Q: What does r2SCAN + SOC give for C9H14GdN3O10 [P-1, #2]?
A: The orbital moments (spins along [1 −0.02 −0.05], Gd) is 0.013 μB and the orbital moments (spins along [−0.58 1 0.76], Gd) is 0.014 μB.

Q: What does r2SCAN+rVV10 with HSE06 band edges give for P-3m1 Sc2C(0001) on I4mm Pb2ZrTiO6(100) [perovskite (110)] (remark: this method failed a lab check: a barrier's change between two metals on one substrate)?
A: The electron barrier is 0.32 eV and the hole barrier is 2.79 eV.